Simulation summary

ThBiSe (#129), zirconium dopant on a thorium site, 1-in-8 replacement / PBEsol (remark: doubtful) / density of states within about 0.4 eV of the Fermi energy: 0.634 states/eV per atom
VMn3O8 (#166), ultrathin sheet, 2 ML / PBE+D3(BJ) / average nearest-neighbour interatomic distance: 1.919 Å / out-of-plane distance between the outermost atoms: 6.525 Å / average interlayer spacing: 4.598 Å
hafnium monosilicide(10-10) surface (#194), 15.9 Å thick film / MS2 / WF: 4.45 eV
ThCr2Si2-type Ba122, neutral barium-site vacancy, 25-atom host supercell, chemical potentials taken from the elemental phases / r2SCAN (remark: doubtful: it includes the strain energy of another functional's geometry) / energy of formation: 3.07 eV
Sb3Al2GaP2As4 (#8) / rev-vdW-DF2 / enthalpy of mixing ΔH_mix from the Cm end members Sb3Ga3P2As4 and Sb3Al3P2As4: 2.766 meV atom⁻¹
titanium monoselenide(0 1 0) surface (#62), 6.8 Å thick film / PBEsol / density of states within about 0.4 eV of the Fermi energy: 0.952 states/eV per atom
CuPt-ordered Ga2AsSb (#160), neutral arsenic-site vacancy, 28-atom host supercell, chemical potentials taken from the elemental phases / r2SCAN / energy of formation: 3.02 eV
ZnCdGeSiO6 (#146), aluminum dopant on a silicon site, 1-in-4 replacement / r2SCAN / a-axis length: 4.977 Å / c-axis length: 14.37 Å / mean dopant-site bond length (CN = 6): 1.906 Å / ΔV/V (per-atom volumes): 0.585 %
MnFeGaBi (Pmn21), (100) surface, 4.1 Å film / PBEsol / magnetization M: 1.40 Bohr magnetons per atom
GaAlN2 (#156) / SevenNet-l3i5+D3(BJ) (machine-learned potential) / V/N: 10.9 Å3/atom
Sn2GeSi3C6 (#189) / LDA / V/N: 15.7 Å3/atom
Ca4MgPb3Ge4 (P-43m) / PBE / mass per unit volume: 5.111 g cm⁻³ / average nearest-neighbour interatomic distance: 3.042 Å / a-axis length: 7.089 Å / average nearest-neighbor distance around Mg (CN = 4): 2.986 Å / average nearest-neighbor distance around Pb (CN = 4): 3.099 Å
Al4HfZrC5 (#160), neutral carbon-site vacancy (site 5 of 5), 33-atom supercell / PBEsol / mean radial shift ⟨Δr⟩ of the defect's first neighbours (negative if inward): 0.090 Å / displacement d_max of the most displaced host atom: 0.473 Å
FeCo2Ni3(1 0 0) surface (#12), 6.0 Å thick film / PET-OMat-S (machine-learned potential) / surface energy γ: 2.06 J/m^2
iron(0 0 1) surface (#225), 15.3 Å thick film / PBEsol (remark: doubtful) / density of states within about 0.2 eV of the Fermi energy: 1.892 states/eV per atom
Sn2Si3Ge5 (#8), neutral tin-site vacancy, 30-atom supercell / PBEsol / mean radial shift ⟨Δr⟩ of the defect's first neighbours (negative if inward): -0.471 Å / displacement d_max of the most displaced host atom: 0.638 Å
Heusler TiNi2Al, neutral nickel-site vacancy, 32-atom host supercell, chemical potentials taken from the elemental phases / AM05 (remark: doubtful: it includes the strain energy of another functional's geometry) / energy of formation: 1.62 eV
WC-type niobium nitride, tin dopant on a niobium site, biaxial ε∥ = +0.75% on (0001), 25% Sn / TPSS / density of states within about 0.4 eV of the Fermi energy: 0.279 states/eV per atom
In4AsN3 (#215), neutral arsenic-site vacancy, 32-atom host supercell, chemical potentials taken from the elemental phases / PET-OMat-S (machine-learned potential) / energy of formation: 0.54 eV
HfZr2N3 (#139) / PBE / density of states within about 0.4 eV of the Fermi energy: 0.314 states/eV per atom
cubic titanium hydride(1 1 1) surface, 12.8 Å thick film / LDA / WF: 4.63 eV
Sr2HfRuO6(1 0 0) surface (#87), 5.6 Å thick film / PBEsol / electron affinity χ: 3.94 eV
AlIn3Ga2N6 (P1) / MACE-MPA-0+D3(BJ) (machine-learned potential) / V/N: 13.2 Å3/atom
Y2Mn2AlSb (Amm2), (010) surface, 5.9 Å film / PBEsol / density of states within about 0.2 eV of the Fermi energy: 0.978 states/eV per atom / spin polarization ratio near the Fermi energy: -33.61 % / largest local magnetic moment (spin contribution): 3.515 μB